DFT results

Crystal & Space group & Case & Method & Remark & Defect formation energy [eV] \\
\hline
LaAg5 & F-43m & neutral nitrogen interstitial (N_i), 24-atom cell, La-rich & r²SCAN+D4 & - & 0.86 \\
Ir3RhAl6 & P3m1 & neutral missing aluminum atom (v_Al) (site 5 of 6), 30-atom cell, from the pure elements & PBEsol & - & 3.29 \\
TaMo10 & C2/m & neutral missing molybdenum atom (v_Mo) (site 4 of 5), 33-atom cell, Ta-rich & HSE06 & doubtful: it includes the strain energy of another functional's geometry & 4.06 \\
HfAuAg & I4mm & neutral Hf vacancy, 27-atom cell, from the pure elements & HSE06 & doubtful: it includes the strain energy of another functional's geometry & 0.67 \\